First-principles data

At the PBEsol level, Ge3C (P-4m2) shows a K_0 of 101 GPa.
At the PBEsol level, the (110) surface of B2 YRh (Pm-3m) (7.2 Å film) shows a γ_surf of 1.46 J m-2.
According to PBE, the O_P defect in ordered AlP0.5As0.5 (P-4m2) (1 out of 8) (remark: doubtful) has a substitutional energy of -0.96 eV.
According to LDA, ilmenite-type lithium metaniobate(0001) surface (R-3) (9.4 Å thick layer) (remark: doubtful: it includes the strain energy of another functional's geometry) has a γ_surf of 0.36 J m-2.